Q: What does LDA give for CdSiP2 (space group I-42d)?
A: The effective mass of electrons is 0.34 m0.

Q: What does r2SCAN give for YAlGeO5 (space group Pbam) ([100]–[001] shear strain: +2.25%)?
A: The effective mass of electrons is 0.49 m0.

Q: What does rev-vdW-DF2 give for C6H2Br2N2O (space group P212121)?
A: The effective mass of electrons is 4.70 m0.

Task: estimate the PBEsol result for SrSnHf2O6 (space group P4/mmm) (remark: doubtful).
Answer: effective mass of electrons 0.48 m0

Q: What does r2SCAN give for Zn2SSe (space group Cm) (-1% uniaxial deformation along [100])?
A: The effective mass of electrons is 0.16 m0.

Q: What does r2SCAN give for NaBa2Sr2B3N6 (space group Fmmm)?
A: The effective mass of electrons is 0.41 m0.

Task: estimate the r2SCAN result for Pb3CdS4 (space group Imma) (remark: doubtful).
Answer: effective mass of electrons 0.28 m0

Q: What does r²SCAN+D3(BJ) give for 1T-HfSe2 (space group P-3m1) (+3% uniaxial strain along [1-100])?
A: The effective mass of electrons is 0.48 m0.